First-principles data

Formula, Symmetry, Case, Theory, Remark, Result
CdZn4Se2Te3, Cm, "neutral Zn vacancy (site 3 of 4), 30-atom cell, from the pure elements", DFT-LDA, doubtful: it includes the strain energy of another functional's geometry, formation energy 2.5 eV
ScAgZn2 intermetallic, Fm-3m, "(110)-oriented surface, 4.5 Å thick", r2SCAN meta-GGA, -, mean distance to the nearest neighbour 2.768 Å; distance between the film's outermost nuclei 2.991 Å; shortest distance between two atoms 2.755 Å
Ra2SrPo3, P-3m1, -, DFT (PBEsol), -, elastic Debye temperature 136.7 K
BaGaSbF, P4/nmm, "neutral N interstitial, 32-atom cell", r2SCAN+D3(BJ)-ATM, doubtful, density of states within about 0.4 eV of the Fermi level 0.152 states/eV per atom